Calculated properties

r²SCAN+rVV10 gives AgBiS2 in R-3m, no. 166 a formation energy of -0.3 eV per atom. Experiment gives AgBiS2 (phase not stated) a formation enthalpy of -118.6 kJ/mol, or -0.3073 eV/atom (298 K, EMF). r²SCAN+rVV10 gives Sn8TeS7 in R3 a formation energy of -0.4 eV per atom. r²SCAN+U gives FeHO2 in P-1, no. 2 a formation energy of -1.4 eV per atom. Measurements on FeHO2 (phase not stated) find a formation enthalpy of -545.59 kJ/mol (298 K). r²SCAN gives BaLa2Ir2H12Te in C2/m a formation energy of -0.8 eV per atom. HSE06 gives AgNb3O28ReY11 in P1, no. 1 a formation energy of -3.2 eV per atom. r²SCAN+rVV10 gives As2Er2Rh in P6_3/mmc, no. 194 a formation energy of -1.4 eV per atom. r²SCAN predicts that Co4Ni5Pt9 in Cmmm, no. 65 has a formation energy of -0.1 eV per atom. r²SCAN gives Ba18Y11IrMo6O54 in P-1 a formation energy of -3.1 eV per atom. r²SCAN gives Ba3Ga3Ir2 in Cmcm, no. 63 a formation energy of -0.5 eV per atom. r²SCAN predicts that UV30C30H in R-3, no. 148 has a formation energy of -0.5 eV per atom. r²SCAN predicts that HN12Ta12 in P-6m2, no. 187 (without spin polarization) has a formation energy of -1.2 eV per atom. r²SCAN+rVV10 predicts that Ir12K5Si12Th4 in Cmmm, no. 65 has a formation energy of -0.9 eV per atom. r²SCAN+rVV10 predicts that NaScTi2Se2S4 in C2/m has a formation energy of -1.6 eV per atom. r²SCAN+rVV10 gives Bi2SeSr4 in I-42d, no. 122 a formation energy of -1.5 eV per atom. r²SCAN+rVV10 predicts that Cd4BeS5 in I-4 has a formation energy of -0.9 eV per atom. r²SCAN predicts that NiAl6TiO12 in R3c has a formation energy of -3.1 eV per atom.